Simulation summary

Zr8Au in I4/mmm, (100) surface, 19.1 Å film
functional: r2SCAN+SOC
DOS within ~0.2 eV of EF: 1.172 states/eV per atom

cubic TaPtCuZn in F-43m, cubic, (110) face, d_slab = 17.4 Å
functional: AM05
DOS within ~0.2 eV of EF: 0.543 states/eV per atom

trigonal W2Al in P-3m1, trigonal
functional: r2SCAN+SOC
DOS within ~0.2 eV of EF: 0.476 states/eV per atom
mean Fermi velocity ⟨vF⟩: 5.949 10⁵ m/s

rhombohedral Zr2Nb2CN3 in R3m, rhombohedral, (11-20) face, d_slab = 7.9 Å
functional: HSE06
DOS within ~0.2 eV of EF: 0.273 states/eV per atom

Ti2Co2In in P4/mbm, (101) surface, 10.7 Å film
functional: HISS
DOS within ~0.2 eV of EF: 0.444 states/eV per atom

tetragonal LaCuNiGe2 in P4/nmm, tetragonal, (100) face, d_slab = 8.4 Å
functional: r2SCAN+rVV10
DOS within ~0.2 eV of EF: 0.581 states/eV per atom

C40 TiSi2 in P6222, (0001) surface, 8.7 Å film
functional: TM
DOS within ~0.2 eV of EF: 0.457 states/eV per atom

monoclinic In5As2Sb3 in C2/m, monoclinic, (100) face, d_slab = 11.9 Å
functional: r2SCAN
remark: doubtful: the cells may differ in a second way, such as a distortion that only some of them made, so their differences needn't come from the stated change
DOS within ~0.2 eV of EF: 0.316 states/eV per atom